Computed values

* otherwise H-covered Si(001)-2×1, reaction SiHCl3(g) → SiHCl2* + Cl* (dissociative adsorption) at the two atoms of one dimer (bare Si and bare Si), 2.36 nm² cell: r2SCAN+rVV10 (remark: not checked against measurements) precursor-state adsorption energy before reaction (negative = bound) -0.36 eV, reaction energy relative to the separated reactants -2.42 eV